Simulation summary

When Nb₃BC in Pmc2₁ is calculated with DFT (PBEsol), the average DOS within approximately ±0.4 eV of the Fermi level is 0.349 states/eV per atom and the formation energy referenced to the P4/mbm phases of Nb₃B₂ and Nb₃C₂ is -9.884 meV atom⁻¹.
We ran DFT-LDA on WSnTe₃Se in C2/m and found that its average DOS within approximately ±0.4 eV of the Fermi level is 0.551 states/eV per atom.
We ran PW91 on Ti3Co3SiGe2 in P-6 and found that its average DOS within approximately ±0.4 eV of the Fermi level is 0.785 states/eV per atom, its near-E_F spin polarization is 1.11 % and its maximum local spin moment is 0.057 μ_B.
When Nb₂TiC₃ in P3̄m1 is calculated with DFT (PBE), the average DOS within approximately ±0.4 eV of the Fermi level is 0.339 states/eV per atom.
We ran rSCAN on a titanium-on-hafnium substitution (Ti(Hf)) in Hf₂CN in R3̄m (12.5% Ti substitution) and found that its average DOS within approximately ±0.4 eV of the Fermi level is 0.231 states/eV per atom.
When an oxygen-on-nitrogen substitution (O(N)) (next to 3 Hf, 2 Ti and 1 Zr) in Hf₂ZrTiN₄ in P2/m (25% O substitution) is calculated with DFT (PBE), the average DOS within approximately ±0.4 eV of the Fermi level is 0.362 states/eV per atom.
We ran r2SCAN meta-GGA on Pt substituting for Co in CsCl-type CoSi in Pm-3m (25% Pt) (remark: doubtful) and found that its average DOS within approximately ±0.4 eV of the Fermi level is 0.531 states/eV per atom and its near-E_F spin polarization is -50.16 %.
We ran DFT (PBE) on an aluminum-on-iron substitution (Al(Fe)) in FeCoNi₂B₄ in Pm (1 out of 4) and found that its average DOS within approximately ±0.4 eV of the Fermi level is 0.422 states/eV per atom.
We ran PBE+D3 on a chlorine-on-selenium substitution (Cl(Se)) in ZnGeCSe in R3m (1 out of 7) (remark: doubtful) and found that its average DOS within approximately ±0.4 eV of the Fermi level is 0.119 states/eV per atom.
When MnAl12 in Im-3 is calculated with DFT (PBEsol), the average DOS within approximately ±0.4 eV of the Fermi level is 0.294 states/eV per atom.
When NbTi₃O₈ in Cmmm is calculated with DFT (PBEsol) (remark: doubtful: the average over energy may be far from the value at the Fermi level itself, and can even change the other way), the average DOS within approximately ±0.4 eV of the Fermi level is 0.481 states/eV per atom.
When Nb substituting for Ti in Ti2SeS in Imm2 (1 in 16) is calculated with r2SCAN meta-GGA (remark: doubtful: the average over energy may be far from the value at the Fermi level itself, and can even change the other way), the average DOS within approximately ±0.4 eV of the Fermi level is 0.310 states/eV per atom.
When TiNbSi₄ in Pmma is calculated with LAK (remark: doubtful: the average over energy may be far from the value at the Fermi level itself, and can even change the other way), the average DOS within approximately ±0.4 eV of the Fermi level is 0.310 states/eV per atom.
When a phosphorus-on-selenium substitution (P(Se)) (next to 2 Ge and 1 Sn) in SnGeSe₄ in P2/m (1 out of 16) is calculated with rev-vdW-DF2, the average DOS within approximately ±0.4 eV of the Fermi level is 0.405 states/eV per atom.
When an oxygen-on-nitrogen substitution (O(N)) (next to 2 Nb and 4 Zr) in ZrNbN₂ in Pmma (6.25% O substitution) is calculated with DFT (PBE), the average DOS within approximately ±0.4 eV of the Fermi level is 0.384 states/eV per atom.
When a platinum-on-gold substitution (Pt(Au)) in LaAuAl₃ in I4mm (1 out of 5) is calculated with r2SCAN meta-GGA, the average DOS within approximately ±0.4 eV of the Fermi level is 0.296 states/eV per atom.
When W in Im-3m is calculated with SCAN, the average DOS within approximately ±0.4 eV of the Fermi level is 0.416 states/eV per atom.
When a neutral nitrogen-site vacancy (V(N)) (site 2 of 2) in Nb₄CN₃ in Fmm2 (cell size N_atoms = 24) is calculated with WC, the average DOS within approximately ±0.4 eV of the Fermi level is 0.339 states/eV per atom.
We ran DFT (PBEsol) on Ti₂NbAl₈ in Cm and found that its average DOS within approximately ±0.4 eV of the Fermi level is 0.458 states/eV per atom.
When neutral interstitial selenium (Seᵢ) in Pt₂SSeTe₂ in Pm (cell size N_atoms = 24) is calculated with rev-vdW-DF2, the average DOS within approximately ±0.4 eV of the Fermi level is 0.394 states/eV per atom.
We ran LAK on a niobium-on-hafnium substitution (Nb(Hf)) in HfAl in P4/mmm (25% Nb substitution) and found that its average DOS within approximately ±0.4 eV of the Fermi level is 0.551 states/eV per atom.
We ran DFT (PBE) on a neutral I vacancy in Au2S3I in R-3m (24-atom cell) and found that its average DOS within approximately ±0.4 eV of the Fermi level is 0.546 states/eV per atom.
We ran r2SCAN meta-GGA on a mercury-on-indium substitution (Hg(In)) (site 2 of 2) in CuIn₂Al₃O₈ in P1 (1 out of 4) and found that its average DOS within approximately ±0.4 eV of the Fermi level is 0.103 states/eV per atom, its near-E_F spin polarization is -95.87 %, its net spin magnetisation per cell is 1.014 μ_B and its maximum local spin moment is 0.396 μ_B.
We ran DFT (PBE) on Ta₂WMoSi₈ in Cmm2 and found that its average DOS within approximately ±0.4 eV of the Fermi level is 0.247 states/eV per atom.
We ran DFT (PBE) on a neutral V interstitial in corundum-type V2O3 in R-3c (40-atom cell) and found that its average DOS within approximately ±0.4 eV of the Fermi level is 0.748 states/eV per atom, its net spin magnetisation per cell is 0.004 μ_B and its maximum local spin moment is 1.142 μ_B.
When a neutral iridium-on-lanthanum antisite defect (Ir(La)) in LaIrSi₃ in I4mm (cell size N_atoms = 25) is calculated with r2SCAN meta-GGA, the average DOS within approximately ±0.4 eV of the Fermi level is 0.292 states/eV per atom.
We ran WC on W substituting for V in rutile VO2 in P42/mnm (under +1.6% of biaxial strain in the (001) plane, 1 in 8) and found that its average DOS within approximately ±0.4 eV of the Fermi level is 0.464 states/eV per atom, its near-E_F spin polarization is 75.77 %, its net spin magnetisation per cell is 8.925 μ_B and its maximum local spin moment is 1.240 μ_B.
We ran PW91 on Ag₉Au₅ in P3m1 (remark: doubtful) and found that its average DOS within approximately ±0.4 eV of the Fermi level is 0.279 states/eV per atom.
When Ga substituting for Si (next to 1 Si and 3 Sn) in SiSn in P3m1 (1 in 12) is calculated with rSCAN, the average DOS within approximately ±0.4 eV of the Fermi level is 0.127 states/eV per atom.
We ran DFT (PBE) on Bi substituting for Si (next to 4 C) in GeSi2C2Sn in P3m1 (1 in 8) and found that its average DOS within approximately ±0.4 eV of the Fermi level is 0.141 states/eV per atom.
When Ti2TaNi2PdGe3 in Amm2 is calculated with DFT (PBEsol), the average DOS within approximately ±0.4 eV of the Fermi level is 0.632 states/eV per atom and the formation energy referenced to the Amm2 phases of Ti₂TaPd₃Ge₃ and Ti₂TaNi₃Ge₃ is 3.16 meV atom⁻¹.
We ran DFT (PBEsol) on a neutral zirconium-on-tungsten antisite defect (Zr(W)) in ZrWSi in P31m (cell size N_atoms = 27) and found that its average DOS within approximately ±0.4 eV of the Fermi level is 0.765 states/eV per atom.